First-principles data

* InGa2Al3Se3S3 (space group P31m): TPSSh (remark: doubtful: it includes the strain energy of another functional's geometry) ΔH_mix relative to GaAlSeS (P3m1) and InAlSeS (P3m1) 1.200 meV per atom